Calculated properties

According to optB88-vdW, a neutral As vacancy in Na2Re2AsP (P4mm) (under +3% of biaxial strain in the (001) plane, 24-atom cell, from the pure elements) (remark: doubtful: it includes the strain energy of another functional's geometry) has an E_f of 2.93 eV.

According to DFT (PBEsol), the ordered CuIn0.5Ga0.5O2 (11-20) surface (P-3m1) (thickness t = 6.3 Å) has an avg. NN distance r_NN of 1.866 Å, a vertical distance between the film's topmost and bottommost nuclei of 5.067 Å and a shortest interatomic distance of 1.822 Å.

At the r2SCAN+D4 level, a two-dimensional structure of ordered In0.5Ga0.5Se (Pmn21) (1 monolayer) shows an electron affinity χ of 4.08 eV.

At the DFT (PBEsol) level, the Ge2PtTi (100) surface (Pmn21) (thickness t = 5.5 Å) shows a surface energy of 1.61 J m-2.